Calculations on tetragonal Tl2VF4 (space group No. 139) with AM05+U yield a net magnetic moment of 0.4 μB/atom.